Crystal & Symmetry & System & Theory & Remark & Density of states within about 0.2 eV of the Fermi level [states/eV per atom] \\
\hline
(001)-oriented Au$_3$Cu$_2$ surface & C2/m & film thickness 8.9 Å & optB88-vdW & doubtful: the k-mesh, or the interpolation on it, may be too coarse & 0.271 \\